Simulation summary

Crystal & Symmetry & System & Functional & Remark & Result \\
\hline
BaNiCu2 & R3m & (11-20) surface, 10.4 Å film & MS0 & - & density of states within about 0.2 eV of the Fermi energy 0.533 states/eV per atom \\
Ca$_{3}$Al$_{3}$Si$_{2}$TaO$_{14}$ & P321, no. 150 & neutral missing oxygen atom (next to 1 Al and 1 Si), 46 atoms per supercell, pure elements as reference & vdW-DF-cx & doubtful: it includes the strain energy of another functional's geometry & formation energy 5.83 eV \\
PdAl$_{3}$ & Pnma, no. 62 & (100) surface plane, thickness t = 6.7 Å & BEEF-vdW & - & density of states within about 0.2 eV of the Fermi energy 0.207 states/eV per atom \\
Zr$_{2}$MoGe$_{2}$ & P4/mbm, no. 127 & (100) surface plane, thickness t = 10.2 Å & PBEsol+DMFT & - & maximum PM-phase persistent d-shell moment 0.267 μB; largest instantaneous d-shell magnetic moment 1.807 μB; quasiparticle mass enhancement factor m*/m$_{b}$ 1.087 \\
Au$_{3}$SnBi$_{3}$ & R$\bar{3}$, no. 148 & (10$\bar{1}$1) surface plane, thickness t = 13.6 Å & LDA & - & electron work function 4.28 eV \\
Ba$_{2}$PI & R$\bar{3}$m, no. 166 & neutral missing phosphorus atom, 28 atoms per supercell, pure elements as reference & r2SCAN+D4 & doubtful & formation energy 3.64 eV \\
GaAl$_{5}$N$_{4}$P$_{2}$ & Cm, no. 8 & - & GGA-PBEsol & - & calculated widest DOS gap near the Fermi level E$_{F}$ 0.212 eV; calculated HOMO-LUMO energy gap ΔE$_{HL}$ 0.212 eV \\
IrRhCoNi & R3m & - & MACE-MPA-0 (machine-learned potential) & - & isotropic shear modulus μ (Hill approximation) 126.0 GPa; Young's modulus E in the Hill approximation 325.6 GPa; elastic stiffness constant C$_{11}$ 479.6 GPa; elastic stiffness constant C$_{12}$ 202.6 GPa; elastic stiffness constant C$_{13}$ 145.4 GPa; elastic stiffness constant C$_{33}$ 415.5 GPa \\